the reaction AlF2* → AlF* + F* on Pt(111); harmonic transition-state theory on rev-vdW-DF2 (remark: this method missed its lab check on barriers); base-10 logarithm of the forward reaction rate constant in s⁻¹ at 200 °C -4.9; base-10 logarithm of the forward reaction rate constant in s⁻¹ at 300 °C -1.9; base-10 logarithm of the forward reaction rate constant in s⁻¹ at 400 °C 0.2; base-10 logarithm of the per-site reverse rate constant in s⁻¹ at 300 °C and unit coverages 10.9
CHCHO* → CHCO* + H* on Rh(100); harmonic transition-state theory on rev-vdW-DF2 (remark: this method missed its lab check on barriers); base-10 logarithm of the forward reaction rate constant in s⁻¹ at 200 °C 7.9; base-10 logarithm of the forward reaction rate constant in s⁻¹ at 300 °C 8.8; base-10 logarithm of the forward reaction rate constant in s⁻¹ at 400 °C 9.5; base-10 logarithm of the per-site reverse rate constant in s⁻¹ at 300 °C and unit coverages 5.2
surface reaction Ti(CH3)Cl3* → Ti(CH3)Cl2* + Cl* on aluminum-terminated Al3Ti(110) precovered with 3.6 CH3CH(CH2)CH3/nm², 1.4 nm² cell; harmonic transition-state theory on optB88-vdW//rev-vdW-DF2 (remark: the same calculation in rev-vdW-DF2 missed its lab check on clean surfaces' barriers; the barrier may be too high, as the path starts above the reactants' lowest state; DFT didn't follow the whole path; may be too fast, as any rise to the separated fragments isn't counted); base-10 logarithm of the forward reaction rate constant in s⁻¹ at 200 °C 0.0; base-10 logarithm of the forward reaction rate constant in s⁻¹ at 300 °C 2.0; base-10 logarithm of the forward reaction rate constant in s⁻¹ at 400 °C 3.4; log10 of the reactive sticking probability at 300 °C, assuming no blocking by the layer -7.9
reaction TiCpCl3* + SiH3* → TiCpCl2* + SiH3Cl* on Si-terminated C49-TiSi2(021) (axes a < c < b); harmonic transition-state theory on RPBE//rev-vdW-DF2 (remark: an adsorbed state has a lower form, perhaps behind a barrier; a lower minimum lies just before the saddle; only an estimate, as no saddle converged); log10 of the forward rate constant in site⁻¹ s⁻¹ at 200 °C and unit coverages -1.1; log10 of the forward rate constant in site⁻¹ s⁻¹ at 300 °C and unit coverages 1.4; log10 of the forward rate constant in site⁻¹ s⁻¹ at 400 °C and unit coverages 3.1
step from cyclo[CH2CH2CHCHCH2CHCHCH]* and O* (initial state) to cyclo[CCH2CH2CHCHCHCH2CH]* and OH* (final state) on the Ir(100) facet; harmonic transition-state theory on optB88-vdW//rev-vdW-DF2 (remark: the same calculation in rev-vdW-DF2 missed its lab check on barriers); log10 of the forward rate constant in site⁻¹ s⁻¹ at 200 °C and unit coverages 6.5; log10 of the forward rate constant in site⁻¹ s⁻¹ at 300 °C and unit coverages 7.5; log10 of the forward rate constant in site⁻¹ s⁻¹ at 400 °C and unit coverages 8.3; base-10 logarithm of the per-site reverse rate constant in s⁻¹ at 300 °C and unit coverages 6.3
the reaction AlH(CH3)2* → Al(CH3)2* + H* on Al/Cu-terminated θ-CuAl2(101); harmonic transition-state theory on RPBE//rev-vdW-DF2 (remark: it probably has a faster way to split); base-10 logarithm of the forward reaction rate constant in s⁻¹ at 200 °C 12.5; base-10 logarithm of the forward reaction rate constant in s⁻¹ at 300 °C 12.7; base-10 logarithm of the forward reaction rate constant in s⁻¹ at 400 °C 12.9; base-10 logarithm of the per-site reverse rate constant in s⁻¹ at 300 °C and unit coverages 10.5; log₁₀ of the surface reaction probability per collision from the gas phase at 300 °C 0.0
Co(CO)3(NO)* → Co(CO)2(NO)* + CO* step on a mixed Al/Co-terminated CoAl(110) slab carrying 2.2 co-adsorbed CH3CH(CH2)CH3 per nm², 0.91 nm² cell; harmonic transition-state theory on RPBE//rev-vdW-DF2 (remark: an adsorbed state may be short-lived; it may split as it lands; the saddle is mainly another motion than the bond's breaking; may be too fast, as any rise to the separated fragments isn't counted); base-10 logarithm of the forward reaction rate constant in s⁻¹ at 200 °C 12.9; base-10 logarithm of the forward reaction rate constant in s⁻¹ at 300 °C 12.9; base-10 logarithm of the forward reaction rate constant in s⁻¹ at 400 °C 12.9
reaction Zr(MeCp)2* → Zr(cyclo[C(CH2)CHCHCHCH])(MeCp)* + H* on Si-terminated ZrSi2(021) (axes c < a < b); harmonic transition-state theory on rev-vdW-DF2 (remark: this method missed its lab check on barriers); base-10 logarithm of the forward reaction rate constant in s⁻¹ at 200 °C 0.8; base-10 logarithm of the forward reaction rate constant in s⁻¹ at 300 °C 2.7; base-10 logarithm of the forward reaction rate constant in s⁻¹ at 400 °C 4.1; base-10 logarithm of the per-site reverse rate constant in s⁻¹ at 300 °C and unit coverages 0.2
AlHI2* → AlI2* + H* on the Al-terminated D0₂₃ ZrAl3(110) surface; harmonic transition-state theory on r2SCAN+rVV10//rev-vdW-DF2 (remark: the same calculation in rev-vdW-DF2 missed its lab check on barriers); base-10 logarithm of the forward reaction rate constant in s⁻¹ at 200 °C 9.7; base-10 logarithm of the forward reaction rate constant in s⁻¹ at 300 °C 10.4; base-10 logarithm of the forward reaction rate constant in s⁻¹ at 400 °C 10.8; base-10 logarithm of the per-site reverse rate constant in s⁻¹ at 300 °C and unit coverages 11.5; log₁₀ of the surface reaction probability per collision from the gas phase at 300 °C 0.0
reaction Al(CH3)2(Cp)* → Al(CH3)2* + (Cp)* on Al/Cu-terminated η2-CuAl(001) (axes b < c < a); harmonic transition-state theory on optB88-vdW//rev-vdW-DF2 (remark: the same calculation in rev-vdW-DF2 missed its lab check on barriers); base-10 logarithm of the forward reaction rate constant in s⁻¹ at 200 °C 11.1; base-10 logarithm of the forward reaction rate constant in s⁻¹ at 300 °C 11.2; base-10 logarithm of the forward reaction rate constant in s⁻¹ at 400 °C 11.2; base-10 logarithm of the per-site reverse rate constant in s⁻¹ at 300 °C and unit coverages 8.9; log₁₀ of the surface reaction probability per collision from the gas phase at 300 °C 0.0
MoF5(ads) → MoF4(ads) + F(ads) on Mo(110) at a NH precoverage of 10.7 nm⁻², 1.12 nm² cell; harmonic transition-state theory on r2SCAN+rVV10//rev-vdW-DF2 (remark: the same calculation in rev-vdW-DF2 missed its lab check on clean surfaces' barriers; the layer rearranges into a higher form than its reference, and a lower one may exist; an adsorbed state may be short-lived; it may split as it lands; the barrier may be too high, as the path starts above the reactants' lowest state; the saddle has no imaginary mode on a rigid slab; may be too fast, as any rise to the separated fragments isn't counted); base-10 logarithm of the forward reaction rate constant in s⁻¹ at 200 °C 7.9; base-10 logarithm of the forward reaction rate constant in s⁻¹ at 300 °C 8.8; base-10 logarithm of the forward reaction rate constant in s⁻¹ at 400 °C 9.5
decomposition of ScBr3* to ScBr2* + Br* over Al/Sc-terminated Al3Sc(111) in the presence of coadsorbed CH3CH(CH2)CH3 (3.4 nm⁻²), 1.16 nm² cell; harmonic transition-state theory on RPBE//rev-vdW-DF2 (remark: the layer rearranges into a higher form than its reference, and a lower one may exist; the barrier may be too high, as the path starts above the reactants' lowest state; the saddle has no imaginary mode on a rigid slab; may be too fast, as any rise to the separated fragments isn't counted; the reactant is unbound in this method, so this means little); base-10 logarithm of the forward reaction rate constant in s⁻¹ at 200 °C 5.9; base-10 logarithm of the forward reaction rate constant in s⁻¹ at 300 °C 7.0; base-10 logarithm of the forward reaction rate constant in s⁻¹ at 400 °C 7.8
SiI3* → SiI2* + I* on Si/Ti-terminated Ti5Si3(0001); harmonic transition-state theory on RPBE//rev-vdW-DF2 (remark: the program warned about an electronic state; the barrier may be far too high, as the path may not begin at the reactant's lowest pose; no saddle, as the path falls straight to the products; further bonds break past the saddle); base-10 logarithm of the forward reaction rate constant in s⁻¹ at 200 °C 9.4; base-10 logarithm of the forward reaction rate constant in s⁻¹ at 300 °C 10.1; base-10 logarithm of the forward reaction rate constant in s⁻¹ at 400 °C 10.5; base-10 logarithm of the per-site reverse rate constant in s⁻¹ at 300 °C and unit coverages -1.9
the reaction Ni(EtCp)2* + H* → Ni(EtCp)* + EtCpH* on Al-terminated Ni2Al3(10-11), EtCpH: 1-ethylcyclopentadiene; harmonic transition-state theory on r2SCAN+rVV10//rev-vdW-DF2 (remark: the same calculation in rev-vdW-DF2 missed its lab check on barriers; the path may rise further; only an estimate, as no saddle converged); log10 of the forward rate constant in site⁻¹ s⁻¹ at 200 °C and unit coverages 1.2; log10 of the forward rate constant in site⁻¹ s⁻¹ at 300 °C and unit coverages 3.2; log10 of the forward rate constant in site⁻¹ s⁻¹ at 400 °C and unit coverages 4.6; base-10 logarithm of the per-site reverse rate constant in s⁻¹ at 300 °C and unit coverages -23.1
the reaction Co(tmeda)Cl2* → Co(tmeda)Cl* + Cl* on Si-terminated CoSi2(111) precovered with 8.1 Cl per nm², 1.49 nm² cell, tmeda: tetramethylethylenediamine; harmonic transition-state theory on r2SCAN+rVV10//rev-vdW-DF2 (remark: the same calculation in rev-vdW-DF2 missed its lab check on clean surfaces' barriers; the surface itself rearranges; the barrier may be far too high, as the path may not begin at the reactant's lowest pose; only an estimate, as no saddle converged; may be too fast, as any rise to the separated fragments isn't counted); base-10 logarithm of the forward reaction rate constant in s⁻¹ at 200 °C -10.1; base-10 logarithm of the forward reaction rate constant in s⁻¹ at 300 °C -6.2; base-10 logarithm of the forward reaction rate constant in s⁻¹ at 400 °C -3.4
the reaction Ti(N(CH3)2)3(Cp)* + H* → Ti(N(CH3)2)3* + CpH* on N/Ti-terminated TiN(100); harmonic transition-state theory on optB88-vdW//rev-vdW-DF2 (remark: the same calculation in rev-vdW-DF2 missed its lab check on barriers; the path may rise further; a lower path, on which other bonds change too, may exist; only an estimate, as no saddle converged); log10 of the forward rate constant in site⁻¹ s⁻¹ at 300 °C and unit coverages -2.2; log10 of the forward rate constant in site⁻¹ s⁻¹ at 400 °C and unit coverages 0.6